| formula | symmetry | system | method | unrelaxed formation energy [eV] | change of net moment [μB] |
|---|---|---|---|---|---|
| Cd4Te3Se | Pmm2 | neutral Cd vacancy, site 1a at 0 0 0, Cd-rich | r2SCAN+rVV10 | 3.27 | 0.0 |
| Zr5ZnSn3 | P6_3/mcm, no. 193 | neutral Zn vacancy defect, zinc-rich environment | DFT (r2SCAN) | 1.22 | 0.0 |